| formula | symmetry | case | functional | ideal strength in tension [GPa] | critical strain at the ideal tensile strength [%] |
|---|---|---|---|---|---|
| NiIr4 | I4/mmm | along: 0 0 1 | DFT (r2SCAN) | 44.4 | 24 |
| delta′-NbN | P63/mmc | along: 0 0 1 | DFT (r2SCAN) | 112 | 36 |